DFT results

NiCo₇Ti₄ [P2/m, no. 10], under 20 GPa / r²SCAN / longest Ti bond length in the first coordination shell: 2.790 Å / ΔV/V: -7.274 %
Al₉Nb₂Ti [Fmmm, no. 69], under 7.5 GPa / r²SCAN / longest Ti bond length in the first coordination shell: 2.822 Å / ΔV/V: -5.102 %